compound & space group & case & method & lowest plasmon energy (DMFT, best-conducting or mean polarization) [eV] \\
\hline
niobium(IV) oxide & I4$_{1}$/amd & double counting: following, kelvin: 600, wavelength: 633 & r²SCAN+DMFT at 600 K with no U on the anions, paramagnetic & 2.62 \\
MgNi9Ge2AsO16 & R-3m & double counting: following, bands: r2scan, kelvin: 600, wavelength: 5000 & r²SCAN+DMFT at 600 K with no U on the anions, paramagnetic & 0.97 \\
Ni$_{3}$In$_{2}$SbO$_{8}$ & R$\bar{3}$m & double counting: following, bands: r2scan, kelvin: 600, wavelength: 5000 & r²SCAN+DMFT at 600 K with no U on the anions, paramagnetic & 1.48 \\
SrYTi$_{2}$O$_{6}$ & Pmn2$_{1}$ & double counting: following, bands: r2scan, kelvin: 600, wavelength: 5000 & r²SCAN+DMFT at 600 K with no U on the anions, paramagnetic & 1.22 \\
TiNb$_{2}$O$_{6}$ & P321 & - & r²SCAN+DMFT at 600 K with no U on the anions, paramagnetic & 1.85 \\
Sr$_{3}$RuO$_{5}$ & P4/mmm & double counting: following, bands: r2scan, kelvin: 600, wavelength: 633 & r²SCAN+DMFT at 600 K with no U on the anions, paramagnetic & 1.53 \\
ZnNi$_{9}$Si$_{2}$AsO$_{16}$ & R$\bar{3}$m & double counting: following, bands: r2scan, kelvin: 600, wavelength: 5000 & r²SCAN+DMFT at 600 K with no U on the anions, paramagnetic & 0.69 \\
Ni10Ge2SbO16 & R-3m & double counting: following, bands: r2scan, kelvin: 600, wavelength: 5000 & r²SCAN+DMFT at 600 K with no U on the anions, paramagnetic & 1.01 \\
Sr$_{7}$Ru$_{3}$O$_{13}$ & P4/mmm & double counting: following, bands: pbesol, kelvin: 600, wavelength: 633 & PBEsol+DMFT at 600 K with no U on the anions, paramagnetic & 1.43 \\
Li$_{8}$Ti$_{3}$TaN$_{8}$ & P$\bar{3}$m1 & double counting: following, bands: r2scan, kelvin: 600, wavelength: 5000 & r²SCAN+DMFT at 600 K with no U on the anions, paramagnetic & 1.07 \\